Computed values

slab model of the monoclinic HfO2 (100) surface (P21/c, free-standing, 12 cation layers), clean surface
functional: one-shot HSE06 on r2SCAN+rVV10 orbitals and geometries
remark: not checked against measurements; the k-mesh can miss a band edge
electron affinity (EA) based on the bulk conduction band edge, averaged over the top and bottom surfaces: 2.90 eV